{"formula": "(311)-oriented L12 Fe3Pt surface", "sg": "Pm-3m, #221", "case": "5.5 Å thin film", "xc": "HSE06", "work function Φ [eV]": 4.2}
{"formula": "YRhPO", "sg": "P4/nmm", "case": "(100) surface, 3.9 Å film", "xc": "PBEsol", "work function Φ [eV]": 4.7}
{"formula": "intermetallic MoPd6Al", "sg": "P4/mmm, #123", "case": "Pb-on-Al substitution, sublattice concentration 1/4", "xc": "r2SCAN", "near-Fermi-level density of states (DOS, window half-width ≈ 0.4 eV) [states/eV per atom]": 0.543, "spin polarization near the Fermi level [%]": 37.81, "net spin magnetization integrated over the cell [Bohr magnetons]": 4.994, "max. atomic spin moment ms [Bohr magnetons]": 1.116}
{"formula": "Ba4SSe3", "sg": "Pmmm", "xc": "PBEsol", "calculated maximum gap around the Fermi energy [eV]": 1.858, "calculated energy separation between the highest filled and lowest empty states [eV]": 1.858}
{"formula": "SrPdAuSi2", "sg": "I-4m2", "case": "(100) surface, 8.7 Å film", "xc": "HISS", "work function Φ [eV]": 4.0}
{"formula": "Li2CaI4 (lithium calcium iodide)", "sg": "C2/m, #12", "case": "(110) facet, 4.3 Å thin film", "xc": "LAK", "remark": "doubtful: it includes the strain energy of another functional's geometry", "surface energy [J/m²]": 0.2}
{"formula": "intermetallic Mg14YMn", "sg": "P-6m2, #187", "case": "neutral Mg vacancy (next to 10 Mg and 2 Y), 32-atom supercell, elemental reference states", "xc": "PBEsol", "E_f [eV]": 0.9}
{"formula": "Ti5Ge", "sg": "Cmmm", "case": "(100) surface, 3.9 Å film", "xc": "HSE06", "near-Fermi-level density of states (DOS, window half-width ≈ 0.2 eV) [states/eV per atom]": 0.678}
{"formula": "IrIn2O6 (iridium indium oxide)", "sg": "Pnnm, #58", "xc": "LDA", "near-Fermi-level density of states (DOS, window half-width ≈ 0.4 eV) [states/eV per atom]": 0.541}
{"formula": "intermetallic NbAu2", "sg": "P6/mmm, #191", "case": "Sn-on-Au substitution, sublattice concentration 1/18", "xc": "r2SCAN", "length of lattice vector a [Å]": 4.665, "unit-cell edge length c [Å]": 2.773, "average distance from the dopant site to its 11 nearest neighbors [Å]": 2.922, "relative change in mean atomic volume [%]": 1.224}
{"formula": "intermetallic Ca3LaAl8", "sg": "R3m, #160", "xc": "PBEsol", "bulk modulus B0 [GPa]": 62}
{"formula": "Ga4P3Sb", "sg": "R3m, #160", "xc": "PBEsol", "calculated energy separation between the highest filled and lowest empty states [eV]": 0.000}
{"formula": "Hf2S3Te", "sg": "C2/m, #12", "case": "sheet, 3 layers thick", "xc": "r2SCAN", "remark": "doubtful", "electron affinity (EA) [eV]": 5.0}
{"formula": "K4Cu2SbBi", "sg": "Amm2, #38", "case": "Si-on-Sb substitution, sublattice concentration 1/4", "xc": "r2SCAN", "net spin magnetization integrated over the cell [Bohr magnetons]": 1, "max. atomic spin moment ms [Bohr magnetons]": 0.163}
{"formula": "(110)-oriented BNbO4 surface", "sg": "F-43m, #216", "case": "8.1 Å thin film", "xc": "PBEsol", "ionization energy [eV]": 6.1}
{"formula": "(100)-oriented MnCr2TeO8 surface", "sg": "Cmmm, #65", "case": "9.5 Å thin film", "xc": "HSE06", "remark": "not the ground state", "total magnetic moment per atom [μ_B/atom]": 0.6}
{"formula": "SbSI", "sg": "C2/m, #12", "case": "neutral Sb-on-I antisite, cell size N_atoms = 36", "xc": "HSE06+D3(BJ)", "calculated maximum gap around the Fermi energy [eV]": 1.348, "calculated energy separation between the highest filled and lowest empty states [eV]": 1.348, "lab value": "undoped SbSI (phase not stated): optical gap = 1.88 eV (single crystal, light polarized parallel to spontaneous polarization, optical absorption)"}
{"formula": "Cs6Na2Pb7Sb (cesium sodium lead antimonide)", "sg": "P1, #1", "case": "small pair separation", "xc": "HSE06", "remark": "doubtful: it includes the strain energy of another functional's geometry", "defect–defect interaction energy (negative if attractive) [eV]": -0.544}
{"formula": "(110)-oriented HfH2Se2 surface", "sg": "C2/m, #12", "case": "13.2 Å thin film", "xc": "r2SCAN", "surface energy [J/m²]": 0.4}
{"formula": "CeTiGe (cerium titanium germanide)", "sg": "P4/nmm, #129", "xc": "r2SCAN", "calculated bandgap [eV]": 0.0, "lab value": "band gap = 0 eV (tetragonal, a metal, no gap)"}
{"formula": "Sr2FeNbO6 (strontium iron niobium oxide)", "sg": "P21/c, #14", "case": "(010) facet, 11.1 Å thin film", "xc": "PBEsol", "remark": "not the ground state", "surface energy [J/m²]": 1.1}
{"formula": "La3Pt2Ge4 (lanthanum platinum germanide)", "sg": "C2/m, #12", "xc": "HSE12s", "calculated bandgap [eV]": 0.0}
{"formula": "Nb2Cr3Fe", "sg": "R-3m", "xc": "TM", "near-Fermi-level density of states (DOS, window half-width ≈ 0.4 eV) [states/eV per atom]": 1.062, "spin polarization near the Fermi level [%]": 16.95, "max. atomic spin moment ms [Bohr magnetons]": 1.862}
{"formula": "intermetallic V4W5", "sg": "C2/m, #12", "xc": "HSE03", "calculated bandgap [eV]": 0.0}
{"formula": "Sb2Se2Te", "sg": "R-3m", "case": "Ga substituting for Sb, 1 in 26", "xc": "PBEsol", "remark": "doubtful: it includes the strain energy of another functional's geometry", "energy of substitution [eV]": 0.0}
{"formula": "HfTi3Pd2", "sg": "P4mm", "case": "(110) surface, 4.4 Å film", "xc": "r2SCAN", "work function Φ [eV]": 4.1}
{"formula": "WMoSe2Te2", "case": "neutral Te vacancy in a sheet, 36-atom supercell, elemental reference states", "xc": "HSE06", "E_f [eV]": 2.5}
{"formula": "BiSb2Te4", "sg": "R-3m", "case": "sheet, 2 layers", "xc": "r2SCAN+D3(BJ)", "near-Fermi-level density of states (DOS, window half-width ≈ 0.2 eV) [states/eV per atom]": 0.419}
{"formula": "KCuCl2 (potassium copper chloride)", "case": "(11-20) film, approximately 10 Å thick, indexed in the ordered unit cell, with Na on the outermost K sites", "xc": "r2SCAN", "electron affinity (EA) [eV]": 2.3}
{"formula": "intermetallic BaCuZn2", "sg": "R-3m, #166", "xc": "PET-OMAD-S (machine-learned potential)", "shear modulus (VRH average) [GPa]": 18.21, "E_VRH [GPa]": 48.33, "C11 [GPa]": 106.2, "C12 [GPa]": 43.46, "C13 [GPa]": 17.18, "C33 [GPa]": 69.44}
{"formula": "(11-20)-oriented Zn5SSe3Te surface", "sg": "R3m, #160", "case": "4.0 Å thin film", "xc": "HSE06", "ionization energy [eV]": 6.4}
{"formula": "intermetallic CoPt3Al4", "sg": "Im-3m, #229", "xc": "r2SCAN", "volume per atom [Å3/atom]": 14}